Simulation summary

Nb₃WO₈ [C2/m], ε_biax = -1.5% in the (001) plane
functional: r2SCAN meta-GGA
density of states within about 0.4 eV of the Fermi level: 0.408 states/eV per atom
energy relative to the unstrained cell: 4.901 meV/atom
mean in-plane stress, positive in tension: -4.587 GPa

GeSc2Se4, sheet, +1.5% biaxial strain in its plane
functional: vdW-DF-C09
remark: doubtful
electron affinity: 4.94 eV